compound	space group	theory	interband imaginary permittivity ε″ at 0.5 eV	interband imaginary permittivity ε″ at 0.75 eV	interband imaginary permittivity ε″ at 1 eV	interband imaginary permittivity ε″ at 1.25 eV	interband imaginary permittivity ε″ at 1.5 eV	interband imaginary permittivity ε″ at 2 eV
ZrPt8Al2	Immm	DFT (r2SCAN)	72	39	30	29	31	25